compound; space group; theory; remark; Pockels coefficient r41 [pm/V]; Pockels coefficient r63 [pm/V]; Pockels coefficient r51 [pm/V]; Pockels coefficient r13 [pm/V]
Cd₄MgS₅; I4̄; r²SCAN and r²SCAN+rVV10; signs depend on the cell's orientation; -2.08; -2.04; -1.54; -1.52